Compound; Symmetry; System; experiment; Functional; Remark; Result
ordered Mg0.5Cd0.25Zn0.25O; P3m1; under an applied pressure of 6 GPa; -; DFT (PBE); -; calculated smallest direct gap 0.944 eV
rhombohedral GaLaO3; -; +1.2% (0001) biaxial strain; -; DFT (PBE); -; "energy relative to the unstrained cell 3.685 meV/atom; mean in-plane stress, positive in tension 4.008 GPa"
GeHf3C3Sn; R3m; -; -; DFT (PBE); -; calculated band gap 0.00 eV
SeS2; C2; -; -; PET-MAD-S 1.6+D3(BJ) (machine-learned potential); doubtful: it relaxed to a cell whose proportions differ from the given one's by over 8%; volume 26.1 Å³ per atom
Tl2CdTiTe4; I-42m; -; -; PET-MAD-S 1.6 (machine-learned potential); -; bulk modulus 23 GPa
rocksalt ZrN; -; -; -; DFT (PBE); without LO-TO splitting; highest zone-center phonon 477 cm⁻¹
LuCuNBr; P3m1; -; -; GW (G₀W₀@PBE); doubtful; calculated smallest direct gap 2.377 eV
CoSe; P6_3/mmc; under an applied pressure of 1.5 GPa; -; rSCAN; -; "density of states within about 0.2 eV of the Fermi level 0.787 states/eV per atom; mean Fermi velocity 3.516 10⁵ m/s"
Ba2SrTi3O9; Pm; -1.2% (001) biaxial strain; -; DFT (PBEsol); -; volume 12.4 Å³ per atom
ordered PbS0.5Se0.5; R-3m; ε_biax = +1.5% in the (0001) plane, all other strains zero; -; DFT (PBE); -; "mean distance to the nearest neighbour 3.068 Å; shortest distance from Se to its first shell of neighbours 3.126 Å; longest distance from Se to its first shell of neighbours 3.126 Å"
Zn2NiO3; P-3m1; -3% (0001) biaxial strain; -; r2SCAN+rVV10; -; "largest spin moment on one atom 1.622 μB; energy relative to the unstrained cell 18.96 meV/atom; mean in-plane stress, positive in tension -11.05 GPa"
TiNi4Al; F-43m; -; -; DFT-LDA; -; density of states within about 0.2 eV of the Fermi level 0.875 states/eV per atom
ScCo2; Fd-3m; -; -; SevenNet-l3i5 (machine-learned potential); -; lowest optical phonon at the zone centre (negative if imaginary) 110.9 cm⁻¹
Cd4AsPCl2; Pm; Pm order with 62% unlike pairs; -; HSEsol; doubtful: it includes the strain energy of another functional's geometry; energy relative to the Pm order with 46% unlike pairs -99.98 meV/atom
Sn2CSiO8; C2; +2% biaxial strain in the (100) plane; -; PBEsol+D3(BJ); -; electron effective mass 0.67 electron masses
SiP2O7; P6_3/m; ε_biax = +2% in the (0001) plane, all other strains zero; -; DFT (PBEsol); doubtful; hole mass (harmonic mean over directions) 1.832 m_e
RbNaO; P4/nmm; under an applied pressure of 1.5 GPa; -; WC; -; volume 20.8 Å³ per atom
TaVP; Pnma; -; -; DFT (PBE); -; formation energy -0.83 eV per atom
Pb3HfTi2O9; Cmmm; -; -; DFT (PBEsol); -; lowest optical phonon at the zone centre (negative if imaginary) -177.0 cm⁻¹
Ge2Sc2Te5; P-3m1; -; -; DFT-LDA; -; calculated band gap 0.67 eV
SrCaRu2O6; Imm2; -; -; WC; doubtful: it includes the strain energy of another functional's geometry; formation energy -2.08 eV per atom
Cd3SeTe2; P3m1; ordered P3m1 structure with 17% unlike-atom pairs; -; DFT-LDA; -; calculated smallest direct gap 0.316 eV
Cu2CoPtAl4; Cmmm; -2% biaxial strain in the (100) plane; -; DFT (PBEsol); -; "longest distance from Pt to its first shell of neighbours 3.048 Å; strain normal to the (100) plane 3.514 %"
ordered In0.5Ga0.5S0.25Se0.75; P3m1; -; -; DFT-LDA; -; formation energy -0.53 eV per atom
scheelite-type HfGeO4; -; +3% (001) biaxial strain; -; HSE06@PBE; -; calculated band gap 5.65 eV
Hf2TiCrN4; P2/m; -; -; HSEsol; -; calculated band gap 0.00 eV
MgZnO2; Pmn21; -; -; DFT (PBE); -; "lattice constant a 3.300 Å; lattice constant b 5.669 Å; lattice constant c 5.241 Å; density 4.122 g/cm³; mean distance to the nearest neighbour 1.990 Å; shortest distance from Zn to another atom 1.998 Å"
HfMoN2; P-6m2; -; -; revPBE; -; density of states within about 0.2 eV of the Fermi level 0.638 states/eV per atom
ordered Ta1.5Nb1.5RuC2; P-3m1; ε_[1-100] = +2%, uniaxial; -; MACE-MPA-0 (machine-learned potential); -; "energy relative to the unstrained cell 4.952 meV/atom; uniaxial stress, positive in tension 6.067 GPa"
CsCl-type TlCl; -; -; electron mass = 0.56 m_e (polaron mass, low temperature, cyclotron resonance); DFT-LDA; -; electron effective mass 0.18 electron masses
YAl2BSb4; P3m1; -; -; DFT (PBE); -; volume 29.6 Å³ per atom
MnTe; Cmc2_1; -; MnTe (hexagonal, P63/mmc): hole mass = 0.35 m_e (single crystal, 2.5e+17 carriers per cm³, 100 K, p-type, from thermopower and resistivity); WC; doubtful; hole mass (harmonic mean over directions) 0.737 m_e